With PET-OMat-S (machine-learned potential), we obtain for N4RuW3 (P3m1, #156) a formation energy from the elements of -0.1 eV atom⁻¹.

Calculations on AsBrHg2 (R3m, #160) with RPBE yield an atomic volume of 38 Å³/atom.

With GGA-PBE, we obtain for anti-Ruddlesden–Popper As2Ca4O (I4/mmm, #139) (remark: without LO-TO splitting) an ω_max(Γ) of 408 cm⁻¹.

Calculations on ZrSi5C6 (P3m1) with PET-OMat-S (machine-learned potential) yield an atomic volume of 11 Å³/atom.

With EAM (force field), we obtain for hcp Ag (P63/mmc) (-3.6% biaxial strain in the (0001) plane) an energy relative to the unstrained structure of 32.48 meV atom⁻¹ and a ⟨σ_∥⟩ (tension positive) of -9.352 GPa.

Calculations on Ag2CoSn (P4/nmm, #129) (+3.6% shear strain between [001] and [110]) with GGA-PBEsol yield an electronic DOS in a window of about ±0.2 eV centered on the Fermi energy of 0.472 states/eV per atom, an energy relative to the unstrained structure of 2.109 meV atom⁻¹ and a shearing stress of 1.286 GPa.

Calculations on AsAu2O8Sb (C2, #5) with GGA-PBE (remark: doubtful) yield a formation energy from the elements of -0.6 eV atom⁻¹.

With PET-OMAD-S (machine-learned potential), we obtain for NbW (R-3m) a formation energy from the elements of 0.0 eV atom⁻¹.

With GGA-PBEsol, we obtain for AlGaInP3 (P3m1, #156) (+1% biaxial strain in the (0001) plane) a wavenumber of the lowest-lying optical phonon at the Brillouin zone centre (negative if imaginary) of 57.97 cm⁻¹.

With GGA-PBE, we obtain for BInPSb (Pmm2, #25) an electronic DOS in a window of about ±0.2 eV centered on the Fermi energy of 0.471 states/eV per atom.

Calculations on CuAu-I ordered In0.5Ga0.5As with RPBE yield an atomic volume of 27 Å³/atom.

Calculations on Ta4W3 (R-3m, #166) with r²SCAN yield a formation energy from the elements of 0.3 eV atom⁻¹.